Q: What does RPBE//r2SCAN+rVV10 give for the reaction As (adatom) + Si (top layer) → As (top layer) + Si (adatom) (an adatom's exchange into the top layer) on bare Si₀.₅Ge₀.₅(001)-2×1 surface, epitaxially strained to silicon (−2.0%) (A = 2.36 nm² per surface cell) (remark: not checked against measurements; one random arrangement of the alloy)?
A: The reaction energy (ΔE_rxn) is 0.14 eV and the reaction energy for forming the product at the most favourable site found is -0.18 eV.

Task: estimate the B2GP-PLYP-D3(BJ)//ωB97X-D3(BJ) result for gaseous TaOI2⁻ (triplet, anion of: diiodooxotantalum) (remark: the singlet is spin-contaminated, so the true gap may differ much; a ground state's spin is unsure).
Answer: ΔE_elec(singlet − triplet) 0.02 eV